Simulation summary

crystal & space group & case & method & result \\
\hline
TaNaF6 & Fm-3m & +2% biaxial strain parallel to (111) & HSE06 & computed band gap 8.59 eV \\
MoWSi3C5 & R3m & - & PBEsol & formation enthalpy 0.20 eV/atom \\
Pd2Co & Immm & - & LDA & atomic volume 13.0 Å³/atom \\
CuNiNa2As2 & P-6m2 & - & MACE-MPA-0 (machine-learned potential) & Hill shear modulus 15.26 GPa; E_VRH 40.99 GPa; C11 94.76 GPa; C12 64.39 GPa; C13 17.44 GPa; C33 49.73 GPa \\
Sc3Si & Pm-3m & - & r2SCAN & theoretical density 3.393 g/cm³; mean nearest-neighbor separation 3.044 Å; unit cell dimension a 4.305 Å; average of the 12 shortest interatomic distances from the Sc site 3.044 Å \\
Zn3NaCsO4 & Cm & - & r2SCAN & m_h* (harmonic average over directions) 1.363 m_0 \\
V3PdN & Pm-3m & - & r2SCAN & atomic volume 12.0 Å³/atom \\
Zr3PO & R-3 & 25% unlike-species pairs, R-3 ordering & PBEsol & atomic volume 16.9 Å³/atom \\
Al3InN2As2 & Cm & at 1.5 gigapascals & LDA & electronic DOS in a window of about ±0.2 eV centered on the Fermi energy 0.060 states/eV per atom \\
Al2Ca2Te5 & P-3m1 & - & r2SCAN+D3(BJ) & computed band gap 0.83 eV \\
CaPb2S3 & P-3m1 & - & r2SCAN & atomic volume 25.6 Å³/atom \\
Ca2Sb2O7 & P21 & - & PBEsol & frequency of the lowest Γ-point optical mode (negative values denote imaginary frequencies) 50.09 cm^-1 \\